Calculated properties

formula & space group & case & method & remark & result \\
\hline
Zr4Ag & I4/m & - & r2SCAN & - & N(E) within ~0.2 eV of E_F 0.925 states/eV per atom \\
YBO2Se & Cmc2_1 & S_O (next to 2 B), substitution level 1/12 & HSE06 & doubtful: it includes the strain energy of another functional's geometry & ΔE_sub 4.1 eV \\
WFe2Ni & I-4m2 & (100) surface, 5.4 Å film & PBEsol & - & surface energy σ 3.3 J/m² \\
ordered HfS0.2Se1.8 & P3m1 & Va_Se^{×} (site 5 of 9), 45-atom supercell, referenced to the pure elements & rVV10 & - & formation enthalpy 3.5 eV \\
Ba3Ga2Al3 & P6_3/mmc & Cu_Ga, substitution level 1/8 & r2SCAN+SOC & - & ΔE_sub 1.0 eV \\
PdGaF6 & P-1 & - & r2SCAN+SOC & - & N(E) within ~0.2 eV of E_F 0.604 states/eV per atom \\
SrGeV2O8 & C2/m & (100) surface, 4.2 Å film & PET-OMat-S (machine-learned potential) & - & surface energy σ 1.5 J/m² \\
Li4Al3GaSe8 & I-4m2 & - & MS-B86bl & doubtful: it includes the strain energy of another functional's geometry & mixing enthalpy with respect to P-4m2 LiGaSe2 and P-4m2 LiAlSe2 0.399 meV atom⁻¹ \\
Cs2CdS2 & Ibam & Cl_S, substitution level 1/12 & HSE06 & - & lattice parameter a 7.792 Å; unit-cell edge length b 13.94 Å; lattice constant c 6.673 Å; change in cell volume per atom 2.092 % \\
CaCo2SiP & I4mm & Ru_Co, substitution level 1/10 & r2SCAN+rVV10 & - & N(E) within ~0.4 eV of E_F 0.505 states/eV per atom \\
Pt4SSe4Te3 & Pm & sheet, 2L & HSE06+D3(BJ) & - & N(E) within ~0.2 eV of E_F 0.166 states/eV per atom \\
SrPt2ZnGe & I-4m2 & - & PBEsol & - & C33 131.6 GPa; C44 31.52 GPa; Hill-averaged Poisson ratio 0.420; isotropic aggregate V_P 3.529 km s⁻¹; v_t (polycrystal) 1.310 km s⁻¹; Debye temperature derived from elastic moduli 164.3 K \\
ordered Cs2S0.5Se0.5 & R-3m & Te_S, substitution level 1/4 & HSE06 & doubtful: it includes the strain energy of another functional's geometry & ΔE_sub 0.0 eV \\
Co2AuSi4 & R-3m & - & MS2 & - & N(E) within ~0.4 eV of E_F 0.386 states/eV per atom \\
Li2CaBr4(110) slab & C2/m & film 4.0 angstroms in thickness & r2SCAN+D3(BJ) & - & surface energy σ 0.3 J/m² \\
WTi2IrO8 & Cmm2 & F_O (site 2 of 4), 6.25% F doping & r2SCAN & - & lattice parameter a 6.715 Å; unit-cell edge length b 6.671 Å; lattice constant c 5.813 Å; doped-site bond distance d_avg, averaged over the 3 nearest neighbours 2.150 Å; change in cell volume per atom 1.038 % \\